First-principles data

Task: estimate the PBEsol+D3(BJ) result for a neutral K vacancy (VK) in tetragonal KCsS [P4/nmm, #129] (24-atom host supercell, chemical potentials taken from the elemental phases) (remark: doubtful: it includes the strain energy of another functional's geometry).
Answer: formation enthalpy 2.90 eV

Task: estimate the r2SCAN+rVV10 result for the (001) surface of LaNiAu2 [Cmcm] (3.7 Å film) (remark: doubtful).
Answer: vacuum work function 4.74 eV

Q: What does DFT (r2SCAN) give for the (010) surface plane of monoclinic Zn₃MgO₄ [P2₁/m, #11] (film 6.0 angstroms in thickness)?
A: The electron affinity is 4.16 eV.

Task: estimate the SCAN result for the (111) surface of vacancy-ordered double perovskite Cs2TeCl6 [Fm-3m] (18.1 Å film) (remark: doubtful: it includes the strain energy of another functional's geometry).
Answer: specific surface energy 0.08 J/m^2

Task: estimate the PBEsol+DMFT result for tetragonal Al₈IrTiHf [I4/mmm, #139].
Answer: largest screened d-shell local moment in the paramagnetic phase 0.188 μ_B, largest instantaneous d-shell magnetic moment 1.663 μ_B and QP mass enhancement 1.070

Q: What does DFT-PBEsol give for a neutral Mo vacancy (VMo) (site 2 of 3) in monoclinic AgMo₅ [C2/m, #12] (36-site supercell, μ_Ag at the Ag-rich limit)?
A: The formation enthalpy is 3.04 eV.

Task: estimate the DFT (r2SCAN) result for orthorhombic InMg₂LiSe₄ [Ama2, #40].
Answer: theoretical density 3.854 g cm⁻³, average nearest-neighbor distance 2.534 Å, cell parameter a 8.381 Å, unit-cell parameter b 8.381 Å, c lattice constant 11.93 Å and mean bond length at the Li site for 4-fold coordination 2.545 Å

Q: What does r2SCAN0 give for a neutral I vacancy (VI) (next to 2 Ag) in monoclinic AgBaI₃ [C2/m, #12] (30-atom supercell) (remark: doubtful)?
A: The net spin magnetisation per cell is 1 μ_B.

Q: What does BLYP give for tetragonal CaSr₈ [I4/mmm, #139]?
A: The mean atomic volume is 49.8 Å3/atom.

Q: What does DFT (LDA) give for the (10-10) surface of MgCdZnSe3 [P63mc] (3.6 Å film)?
A: The ionization energy is 5.97 eV.

Task: estimate the DFT (r2SCAN) result for a neutral As vacancy (VAs) (next to 4 Al) in trigonal Al₃GaN₂As₂ [P3m1, #156] (32-atom supercell).
Answer: average nearest-neighbor outward relaxation at the defect site -0.051 Å and maximum atomic displacement in the host lattice 0.441 Å

Q: What does MACE-MPA-0 (machine-learned potential) give for the (010) surface plane of orthorhombic Ag₅IrCa₆ [Cmmm, #65] (film 7.6 angstroms in thickness)?
A: The specific surface energy is 0.51 J/m^2.